Calculations on CaCdAsI (Pmm2) (at 1 GPa) with r²SCAN yield a calculated Eg^dir of 1.774 eV. With HSE, we obtain for Na6AsBi (P-6m2, hexagonal) a calculated band gap Eg of 0.22 eV. With GGA-PBEsol, we obtain for NiVAs2 (Pmn2_1, orthorhombic) an E_f of -0.41 eV atom⁻¹. Calculations on cubic perovskite lanthanum scandate with LDA yield an E_f of -3.69 eV atom⁻¹. Calculations on Ca3PI3 (Pm-3m, cubic) with GGA-PBE yield an electron effective mass of 0.38 m_0. With GFN1-xTB (tight binding), we obtain for W6Mo (Fmmm, orthorhombic) a cell volume per atom of 17.3 Å^3/atom. Calculations on Nb2Se5 (Pmm2, orthorhombic) with MACE-MPA-0 (machine-learned potential) yield an E_f of -0.39 eV atom⁻¹. Calculations on thortveitite-type In2Ge2O7 (C2/m) (-0.5% uniaxial strain along [001]) with GGA-PBEsol yield a lowest zone-center optical phonon frequency (negative if imaginary) of -66.54 cm⁻¹. Calculations on Cu4S2SeTe (P3m1, trigonal) with PET-MAD-S 1.6 (machine-learned potential) (remark: without LO-TO splitting) yield an ω_max(Γ) of 334 cm⁻¹. With GGA-PBEsol, we obtain for Cs3Ag3Bi2 (P-6m2) a cell volume per atom of 38.9 Å^3/atom. Calculations on an atomically thin sheet of RuFeCl6 with GGA-PBEsol yield a lattice parameter a of 6.004 Å, an average nearest-neighbour interatomic distance of 2.329 Å and a thickness between the outermost atoms of 2.650 Å. With GGA-PBEsol, we obtain for Cd2Ta2O7 (Fd-3m) an electron effective mass of 0.30 m_0.